Calculated properties

Within TASK on r2SCAN geometries, cubic BN (F-43m) containing 1.3×10²¹ cm⁻³ substitutional Ge on B sites (1.56% site fraction) (periodic dopants in charge state q = 0, undoped lattice parameters from r2SCAN, w/o SOC) (remark: not checked against measurements) is found to have a band velocity relative to the undoped band's (corrected for the array's band folding, at the Fermi surface) of 0.99, a spectral weight kept by the unfolded band (at the Fermi surface) of 97 %, a share of the band on Ge (at the Fermi surface) of 6.5 % and a share of the band on the replaced atom before doping (at the Fermi surface) of 0.9 %.
Within TASK on r2SCAN geometries, InGaZnO4 (R3m) with Ta on 6.25% of the Zn sites (7.7×10²⁰ cm⁻³) (crystal with Ga and Zn in separate layers, periodic array of neutral dopants, at the undoped r2SCAN lattice, site symmetry m, no spin-orbit coupling) (remark: not checked against measurements) is found to have a band velocity relative to the undoped band's (corrected for the array's band folding, at the Fermi surface) of 0.92, a spectral weight kept by the unfolded band (at the Fermi surface) of 84 %, a share of the band on Ta (at the Fermi surface) of 6.6 % and a share of the band on the replaced atom before doping (at the Fermi surface) of 0.5 %.
2H-phase WS₂ (P63/mmc) with 2.08% Ge-for-S substitution (dopant concentration 7.7×10²⁰ cm⁻³) (bulk, neutral dopants in a periodic supercell, pristine r2SCAN+rVV10 lattice constants, 3m site symmetry, SOC neglected) was studied in r2SCAN on r2SCAN+rVV10 geometries (remark: not checked against measurements; another form is close in energy, and other methods may prefer it; its carriers are neither clearly free nor bound), where its band velocity relative to the undoped band's (corrected for the array's band folding, valence band, at the level that one hole per dopant would reach) equals 0.85, its spectral weight kept by the unfolded band (valence band, at the level that one hole per dopant would reach) equals 73 %, its share of the band on Ge (valence band, at the level that one hole per dopant would reach) equals 8.1 % and its share of the band on the replaced atom before doping (valence band, at the level that one hole per dopant would reach) equals 0.7 %.
Within TASK on r2SCAN geometries, P6_3mc ZnO with a substitutional Mo_Zn concentration of 5.9×10²⁰ cm⁻³ (1.39% of Zn sites) (neutral impurities periodically arranged on sites of 3m symmetry, undoped crystal's r2SCAN cell dimensions, no spin-orbit interaction) (remark: not checked against measurements) is found to have a band velocity relative to the undoped band's (corrected for the array's band folding, at the Fermi surface) of 0.96, a spectral weight kept by the unfolded band (at the Fermi surface) of 93 %, a share of the band on Mo (at the Fermi surface) of 2.6 % and a share of the band on the replaced atom before doping (at the Fermi surface) of 0.6 %.
Within r²SCAN, heavily doped SiGe (F-43m) with 1.56% substitution of Si by O ([O] = 3.7×10²⁰ cm⁻³) (alloy with chemical order, periodic uncharged dopants, r2SCAN-optimized lattice of the undoped material, site-symmetry group 3m, spin-orbit effects ignored) (remark: not checked against measurements; another form is close in energy, and other methods may prefer it) is found to have a band velocity relative to the undoped band's (corrected for the array's band folding, conduction band, at the level that one electron per dopant would reach) of 0.95, a spectral weight kept by the unfolded band (conduction band, at the level that one electron per dopant would reach) of 89 %, a share of the band on O (conduction band, at the level that one electron per dopant would reach) of 0.7 % and a share of the band on the replaced atom before doping (conduction band, at the level that one electron per dopant would reach) of 0.7 %.
Within TASK on r2SCAN geometries, Si₃Ge (space group P-4m2) in which As replaces 1.04% of the Si atoms (3.8×10²⁰ cm⁻³) (ordered-alloy crystal, periodically repeated neutral dopant, C2v site next to 2 Si and 2 Ge, fixed undoped r2SCAN cell, no spin–orbit coupling) (remark: not checked against measurements; another form is close in energy, and other methods may prefer it) is found to have a band velocity relative to the undoped band's (corrected for the array's band folding, at the Fermi surface) of 0.98, a spectral weight kept by the unfolded band (at the Fermi surface) of 95 %, a share of the band on As (at the Fermi surface) of 2.7 % and a share of the band on the replaced atom before doping (at the Fermi surface) of 0.7 %.
Within r²SCAN, GaP (F-43m) with 6.25% of the Ga atoms replaced by Cd (1.5×10²¹ cm⁻³) (periodic dopants in charge state q = 0, undoped lattice parameters from r2SCAN, w/o SOC) (remark: not checked against measurements) is found to have a band velocity relative to the undoped band's (corrected for the array's band folding, at the Fermi surface) of 0.95, a spectral weight kept by the unfolded band (at the Fermi surface) of 73 %, a share of the band on Cd (at the Fermi surface) of 6.5 % and a share of the band on the replaced atom before doping (at the Fermi surface) of 1.8 %.
Within HSE06 on r2SCAN geometries, cubic SrTiO₃ (Pm-3m) containing 1.0×10²¹ cm⁻³ substitutional Hf on Ti sites (6.25% site fraction) (periodic dopants in charge state q = 0, undoped lattice parameters from r2SCAN, w/o SOC) (remark: not checked against measurements; forms that distort the whole host were lower) is found to have a band velocity relative to the undoped band's (corrected for the array's band folding, conduction band, at the level that one electron per dopant would reach) of 1, a spectral weight kept by the unfolded band (conduction band, at the level that one electron per dopant would reach) of 82 %, a share of the band on Hf (conduction band, at the level that one electron per dopant would reach) of 1.3 % and a share of the band on the replaced atom before doping (conduction band, at the level that one electron per dopant would reach) of 6.1 %.
Within TASK on r2SCAN geometries, cubic SrTiO₃:Si (Pm-3m) with Si_Ti on 3.7% of Ti sites, 6.2×10²⁰ cm⁻³ (periodic dopants in charge state q = 0, undoped lattice parameters from r2SCAN, w/o SOC) (remark: not checked against measurements) is found to have a band velocity relative to the undoped band's (corrected for the array's band folding, conduction band, at the level that one electron per dopant would reach) of 1, a spectral weight kept by the unfolded band (conduction band, at the level that one electron per dopant would reach) of 86 %, a share of the band on Si (conduction band, at the level that one electron per dopant would reach) of 0.0 % and a share of the band on the replaced atom before doping (conduction band, at the level that one electron per dopant would reach) of 3.6 %.
heavily doped BAs (F-43m) with 1.56% substitution of As by Ge ([Ge] = 5.7×10²⁰ cm⁻³) (periodic dopants in charge state q = 0, undoped lattice parameters from r2SCAN, w/o SOC) was studied in r²SCAN (remark: not checked against measurements), where its band velocity relative to the undoped band's (corrected for the array's band folding, at the Fermi surface) equals 0.98, its spectral weight kept by the unfolded band (at the Fermi surface) equals 94 %, its share of the band on Ge (at the Fermi surface) equals 3.4 % and its share of the band on the replaced atom before doping (at the Fermi surface) equals 0.9 %.
Within r²SCAN, rutile-phase GeO₂ (space group P42/mnm) with 6.25% of the Ge atoms replaced by Si (2.2×10²¹ cm⁻³) (periodic dopants in charge state q = 0, undoped lattice parameters from r2SCAN, w/o SOC) (remark: not checked against measurements) is found to have a band velocity relative to the undoped band's (corrected for the array's band folding, conduction band, at the level that one electron per dopant would reach) of 0.99, a spectral weight kept by the unfolded band (conduction band, at the level that one electron per dopant would reach) of 98 %, a share of the band on Si (conduction band, at the level that one electron per dopant would reach) of 1.0 % and a share of the band on the replaced atom before doping (conduction band, at the level that one electron per dopant would reach) of 3.3 %.
Zn₂SnO₄ (P₄₁₂₂) with 6.25% of the Zn sites occupied by Al (1.5×10²¹ cm⁻³) (charge-neutral periodic doping, site bonded to 6 oxygen atoms, cell fixed to the undoped r2SCAN lattice, dopant site symmetry 2, no spin-orbit interaction) was studied in HSE06 on r2SCAN geometries (remark: not checked against measurements), where its band velocity relative to the undoped band's (corrected for the array's band folding, at the Fermi surface) equals 1.01, its spectral weight kept by the unfolded band (at the Fermi surface) equals 99 %, its share of the band on Al (at the Fermi surface) equals 0.6 % and its share of the band on the replaced atom before doping (at the Fermi surface) equals 1.1 %.